According to HSE06, the neutral Nb vacancy ($\mathrm{V_{Nb}}$) in NbMo$_{5}$Ir$_{2}$ (space group P$\bar{4}$m2) (32-atom simulation cell, with respect to the elemental phases) (remark: doubtful: it includes the strain energy of another functional's geometry) has a ΔE$_{f}$ of 3.31 eV. At the r2SCAN+D3(BJ)-ATM level, the In$_{2}$TeMoO$_{8}$(010) surface (space group Cmmm) (film thickness 10.4 Å) shows an E$_{surf}$ of 0.62 J m-2. According to r2SCAN+D4, a Se dopant on a Br site ($\mathrm{Se_{Br}}$) (site 1 of 3) in K$_{2}$CuBr$_{3}$ (space group Pnma) (1 out of 24) has a cell spin magnetic moment of 1 Bohr magnetons and a max. atomic spin moment m$_{s}$ of 0.257 Bohr magnetons. At the SevenNet-0 (machine-learned potential) level, FePd$_{2}$Cu (space group P4/mmm) (remark: doubtful: it relaxed to a cell whose proportions differ from the given one's by over 8%) shows a minimum optical phonon frequency ω$_{min}$ at the Γ point (imaginary modes negative) of 90.34 1/cm. At the PBEsol level, AgGeSiP$_{3}$ (space group P1) shows an incompressibility of 86 GPa. According to LDA, a Ti dopant on an In site ($\mathrm{Ti_{In}}$) in ZnIn$_{2}$SnP$_{4}$ (space group I$\bar{4}$2m) (1 out of 8) has a cell spin magnetic moment of 1 Bohr magnetons and a max. atomic spin moment m$_{s}$ of 0.735 Bohr magnetons. According to HSE06, the TiW$_{4}$(110) surface (space group I4/m) (film thickness 5.0 Å) has a calculated energy band gap of 0.00 eV. At the r2SCAN level, HfAgZn$_{14}$ (space group Amm2) shows a cell length a of 8.441 Å, a b lattice parameter of 6.287 Å and a lattice parameter c of 9.144 Å. According to PBEsol, the SiGe(100) surface (space group C2) (H-passivated thin film, t = 12.3 Å) has an IP of 4.77 eV. According to r2SCAN, Cu substituting for Au in Hf3Au2Al (space group Fd-3m) (1 in 8) has a substitution energy E$_{sub}$ of 0.52 eV. According to PBEsol, MnCu$_{2}$Ga (space group Fm$\bar{3}$m) has an atomic volume of 12.4 Å³ per atom. At the PBEsol+DMFT level, a slab cut parallel to the (110) plane of CrTi$_{2}$Te$_{4}$ (ca. 7 Å thick, in the ordered crystal's own setting, outermost Te sites occupied by Se) shows a largest long-lived d-shell local moment in the paramagnetic state of 4.108 Bohr magnetons and a max. instantaneous d moment of 4.222 Bohr magnetons.